compound & space group & system & method & result \\
\hline
tetragonal Hg$_2$SnSiP$_4$ & I-4 & - & r2SCAN & net magnetic moment μ 0.00 Bohr magnetons per atom \\
monoclinic Cu$_2$BeSiSeS$_3$ & Pc & carriers: holes & HSE06 with spin-orbit coupling where it matters, at 300 K & HSE06 hole DOS mass 1.01 m₀ \\
trigonal Y$_3$HO$_3$ClF & P-3m1 & (0001)-oriented surface & r²SCAN+rVV10 & surface energy γ 0.13 J m⁻² \\
triclinic NaLi$_6$Pb$_8$Cl$_{24}$ (sodium lithium lead chloride) & P-1 & (011)-oriented surface & r2SCAN & surface energy γ 0.13 J m⁻² \\